Calculated properties

According to an independent-particle absorption spectrum (r2SCAN, shifted to HSE06's gap), Mg$_{2}$TaN$_{3}$ (C2/m) has an electronic permittivity by independent particles of 7.01, a spread of the onset of absorption between polarisations of 0.32 eV and a computed height of the onset of absorption above the band gap of 1.08 eV.
According to r2SCAN with independent particles and HSE06's gap, LiGeCl$_{3}$ (R-3) (gap: HSE06, wavelength: 589, thickness: 500) has an electronic permittivity by independent particles of 3.24.
According to r2SCAN+rVV10 with independent particles and r2SCAN+rVV10's gap, K$_{2}$PtTe (Cmcm) has an electronic permittivity by independent particles of 11.21 and a spread of the onset of absorption between polarisations of 1.51 eV.
According to r2SCAN+rVV10 with independent particles and HSE06's gap, NaCuHfSe$_{3}$ (Cmcm) has an electronic permittivity by independent particles of 8.72, a limiting solar efficiency of a film 500 nm thick of 29.2 % and an absorption coefficient at 589 nm of 4.60 per μm.
According to r2SCAN with independent particles and HSE06's gap, Ti$_{2}$O$_{3}$(TeO$_{3}$) (P31m) has an electronic permittivity by independent particles of 5.04, a Abbe number of 19.1, a spread of the onset of absorption between polarisations of 0.33 eV, a limiting solar efficiency of a film 500 nm thick of 1.1 % and an absorption coefficient at 589 nm of 0.00 per μm.
Experimentally, Te3Cl2 (P21/c) has an electronic permittivity of 6. At the an independent-particle absorption spectrum (r2SCAN+D4, shifted to HSE06's gap) level, tritellurium dichloride (Te$_{3}$Cl$_{2}$) (P2$_{1}$/c) shows an electronic permittivity by independent particles of 9.28, a long-wave birefringence by independent particles of 0.806, a long-wave refractive index by independent particles of 3.05 and a computed height of the onset of absorption above the band gap of 0.07 eV.
When SrTiO3 (Pm-3m) is measured, the electronic permittivity is 5.2 (perovskite). According to r2SCAN with independent particles and HSE06's gap, cubic strontium titanate has an electronic permittivity by independent particles of 4.96, a Abbe number of 18.4, a spread of the onset of absorption between polarisations of 0.00 eV, a limiting solar efficiency of a film 500 nm thick of 0.4 % and an absorption coefficient at 589 nm of 0.00 per μm.
At the r2SCAN with independent particles and HSE06's gap level, SrSeBr (P2$_{1}$/c) (gap: HSE06, wavelength: 589, thickness: 500) shows an electronic permittivity by independent particles of 5.27.